Computed values

HSE06 run on rutile GeO2 (P4_2/mnm, no. 136), point defect Cu_{Ge}, net spin 3 μB at charge 0 and 2 μB at charge -1 (remark: such energies were too low in their lab check) finished: vertical emission energy for radiative electron capture at charge state 0 = 2.29 eV, vertical hole photoionization energy of the defect in charge state 0 = 1.48 eV
r2SCAN+rVV10//rev-vdW-DF2 run on AlH3(N(CH3)3) adsorbed on Al-terminated RuAl(100) precovered with 1.9 dmbd per nm², 1.61 nm² cell, dmbd: 2,3-dimethylbutadiene (remark: the same calculation in rev-vdW-DF2 missed its lab check on clean surfaces) finished: ΔE_ads (negative for stable adsorption) = -2.23 eV
PBEsol ΔSCF on r2SCAN+rVV10 geometries run on hydroxyl-covered wurtzite-type ZnO(0001) bearing 5.6 bridge-bonded OH groups per square nanometer, surface O atom (bonded to H and 2 Zn; donating an H bond to O; 0.2 Å above the adsorbate-free surface's top heavy atom) beside the adsorbed product of the step OH* + HCOOH → O2CH* + H2O, coverage 0.92 per nm² (remark: the slab has an unscreened polarization field; the slab's own field lowers the top's lines by roughly 0.2 eV against the substrate's; the product may have lower forms) finished: EB(O 1s) (adsorbate-free surface E_vac = 0, calibrated to one experimental line) = 534.01 eV, O 1s BE shift from the substrate signal = 0.48 eV
r2SCAN+rVV10//rev-vdW-DF2 run on the reaction Al(MeCp)* → Al* + (MeCp)* on Al-terminated D023-ZrAl3(110) (remark: this method puts whole depositions too far uphill) finished: ΔE of reaction with adsorbates at infinite separation = 0.04 eV